Computed values

Formula  Space group  System  Theory  Remark  Result
GdNaSe$_{2}$  R$\bar{3}$m  -1.6% biaxial strain in the (0001) plane  PET-OMat-S (machine-learned potential)  without LO-TO splitting  highest Γ-point phonon frequency 185 cm⁻¹
Co$_{2}$CuNb  Fm$\bar{3}$m  +1.5% biaxial strain in the (001) plane  PBEsol  -  V/N 12 A^3/atom